At the r2SCAN + Kubo-Greenwood on PBEsol geometries level, randomly placed Ta atoms on Cu sites in Cu (Fm-3m) (12.0 per 100 lattice sites, atoms at rest, averaged over directions) shows a ρ$_{res}$ of 123 μΩ-cm and a residual resistivity per unit defect concentration of 10 μΩ cm per % of sites.
According to LDA + Landauer transport, Co-for-Si substitution at the (101) twin boundary of C54-TiSi$_{2}$ (1.24 solute atoms per nm², with a the shortest axis and c the longest) (remark: the same calculation in r2SCAN missed its lab check on pure metals' clean boundaries; what a magnetic solute adds depends strongly on the functional; the functionals differ on the solute's moment; may not be converged; its magnetic state is unsure) has a segregation-induced change in GB specific resistance of 0.114 fΩ m², a resistance–area product (RA) of 1.09 fΩ m², a mean probability of electron backscattering at the interface of 41.2 % and a Landauer G/A of 0.3774 ×10¹⁵ S/m².
At the r²SCAN level, a Be substitutional on Ga paired with a Ge substitutional on Ga in GaN (charge 0, atom: Be with 4 N at 1.79 to 1.93 Å, part of the defect) shows a net Bader charge on Be in the ground state of 1.71 e.
According to optB88-vdW//rev-vdW-DF2, the decomposition of surface-bound CH$_{3}$CH(CH$_{3}$)OH to surface-bound CH$_{3}$CH(CH$_{3}$)O and H on Mo(110) with 10.7 coadsorbed CO per nm² (1.12 nm² cell) (remark: the same calculation in rev-vdW-DF2 missed its lab check on clean surfaces' barriers) has an E$_{a}$ from the adsorbed reactant of 1.01 eV and a transition-state energy relative to the gas-phase reactant of 0.65 eV.
According to r2SCAN ΔSCF on r2SCAN+rVV10 geometries, a surface Ga atom (bonded to 3 O, and to F of the adsorbate; 0.2 Å below the adsorbate-free surface's top heavy atom; one of 2 alike) beside reacted MoF6 (split into F4Mo (on Ga and O) and 2 × F (on Ga)) on clean β-Ga$_{2}$O$_{3}$(010) slab (coverage 0.73 per nm²) (remark: its lab check passed, but had no case like this; the surface is metastable, as it has a lower form; other products may be lower) has a XPS chemical shift of Ga 2p3/2 from the substrate component of 0.25 eV, an initial-state Ga 2p3/2 chemical shift referenced to the substrate signal of 0.11 eV and a Ga 2p3/2 XPS shift due to final-state effects, measured from the substrate's own peak of 0.14 eV.
According to HISS, a regular Al-O bond near the interface of Al$_{2}$O$_{3}$ on 4H-SiC(0001) (1.3 Å into the amorphous Al2O3 from interface 1, the Si face, (0001), of 4H-SiC against Al2O3, total charge 0, reaction: among the atoms of Al-O + HF, a step that breaks O-H and forms O-H) (remark: one path at one site in one model; a more direct path may be much lower; not checked against measurements) has a forward activation energy of 1.13 eV and a reverse activation energy of 0.74 eV.
At the r2SCAN+rVV10 level, wurtzite ZnS with Mg on 16.7% of the cation sites (stress-free, one quasi-random Zn40Mg8S48 cell, single domain) (remark: not checked against measurements) shows an elastic tensor component C$_{11}$ of 121 GPa, an elastic tensor component C$_{12}$ of 60 GPa, an elastic tensor component C$_{13}$ of 48 GPa, an elastic tensor component C$_{33}$ of 141 GPa and an elastic tensor component C$_{44}$ of 26 GPa.
At the harmonic transition-state theory on RPBE//rev-vdW-DF2 level, cleavage of SiHCl$_{3}$* into SiCl$_{3}$* + H* on a TaSi$_{2}$(10-12) slab terminated by Si and pre-covered by 7.9 CH$_{3}$ per nm² (1.53 nm² cell) (remark: the surface itself rearranges; the layer has a lower arrangement that the search missed; the barrier may be too low, as DFT didn't follow the whole path; may be too fast, as any rise to the separated fragments isn't counted; the reactant is unbound in this method, so this means little) shows a log10 k$_{fwd}$ (s⁻¹) at 200 °C of -3.7, a log10 k$_{fwd}$ (s⁻¹) at 300 °C of -0.8 and a log10 k$_{fwd}$ (s⁻¹) at 400 °C of 1.3.
According to PBEsol on HSE06 geometries, a Tc substitutional on Ti in rutile (TiO$_{2}$) (charge -2, spin 3/2, about Cs symmetry, nucleus: O with 2 Ti at 1.87 to 2.01 Å and 1 Tc at 1.97 Å, 1.97 Å from the atom with the most spin) (remark: this charge is never the stable one) has an isotropic hyperfine interaction with the oxygen-17 nucleus of 3.79 MHz, an axial component of the ¹⁷O hyperfine tensor, (A∥ − A$_{iso}$)/2 of 0.72 MHz, a nuclear quadrupole coupling constant of ¹⁷O of -1.96 MHz and an atomic spin population (Voronoi partitioning) of 0.081 electrons.
According to r2SCAN+rVV10 with HSE06 band edges, interstitial N in Mg3CdTe4 (P-43m) (an ordered alloy, in the growth that favours it most, with chemical potentials relative to the elements of -1.03 eV for N) (remark: a lower state may be missing; not checked against measurements) has a defect formation energy at the valence band maximum (q = +3) of 3.67 eV, a defect formation energy at the valence band maximum (q = +2) of 3.10 eV, a defect formation energy at the valence band maximum (q = +1) of 3.10 eV, a defect formation energy at the valence band maximum (q = 0) of 3.84 eV, a defect formation energy at the valence band maximum (q = -1) of 5.13 eV and a defect formation energy at the valence band maximum (q = -2) of 7.84 eV.
According to LAK ΔSCF on r2SCAN geometries, an O atom (neighbours Zn at 1.92 Å (which has 3 O), In at 2.06 Å (6 O), In at 2.09 Å (4 O); 2.63 Å from the defect) at an O vacancy (charge +2; the missing O was bonded to 3 In; nearest metals In at 2.4 Å, In at 2.5 Å, Zn at 2.8 Å, In at 3.2 Å and In at 3.4 Å) in amorphous In-Zn mixed oxide with a molar In-to-Zn ratio of 2:1 (remark: not checked against measurements; a learned potential made the glass; without the cell's charged background, about 0.2 eV higher per unit of positive charge) has an O 1s core-level binding energy shift relative to the O average in the defect-free film of 0.45 eV.
According to rev-vdW-DF2, CCHCHCHCCC on Al/Ru-terminated RuAl(110) has a shortest C-Al distance (adsorbate C, surface Al) of 2.09 angstrom, a shortest C-Ru distance (adsorbate C, surface Ru) of 1.98 angstrom and a longest C-C bond length in the adsorbate of 1.40 angstrom.
According to rev-vdW-DF2, SiFI* → SiI* + F* on Si-terminated HfSi(210) (b < c < a) (remark: not checked against measurements) has a reaction energy relative to isolated adsorbed species, without coadsorbate interactions of -0.30 eV.
At the HSE06 ΔSCF on r2SCAN+rVV10 geometries level, a C atom (in C3H7AlO; bonded to 3 H and C; one of 2 alike) of the adsorbed product of the step O-H* + O-AlMe(OiPr)* → (O)2Al(OiPr)* + CH4 (earlier: AlMe2(OiPr) monomer binds at O-H and loses Me as CH4) on hydroxylated hexagonal La2O3(0001), with 10.0 OH per nm² (coverage 0.83 per nm²) (remark: its lab check passed, but had no case like this; one of several forms of this termination; the surface is metastable, as it has a lower form; the product may have lower forms; a little less sure, as it converged slowly) shows a C 1s core ionization energy (relative to the vacuum level of the surface with no adsorbate, calibrated using one experimental peak) of 289.20 eV.
According to HSE06, a Mg substitutional on Si paired with a N substitutional on C in 4H-SiC (in its lowest form at each charge) (remark: not checked against measurements) has a (0/1−) acceptor level above the valence band of 0.75 eV, a pressure coefficient of the energy separation from the VBM up to the (0/-1) level of 1 meV/GPa and a pressure dependence of the (0/-1) level depth below E$_{C}$, d(E$_{C}$ − E$_{T}$)/dP of 1 meV/GPa.
At the r2SCAN molecular dynamics level, one impact of a neutral 25 eV Ar atom on hydroxylated monoclinic HfO2(-111), with 2.3 terminal OH, 2.3 bridging OH and 2.3 H2O per nm² (incident along the normal, on a line that passes 1.16 Å from H 0.2 Å above the top and 1.18 Å from O 0.3 Å below the top, slab at 0 K, depths below the host's highest atom, negative above it) (remark: the total energy wasn't well conserved; one trajectory, not a mean) shows an E$_{kin}$,proj(t = 129.5 fs) of 7.21 eV.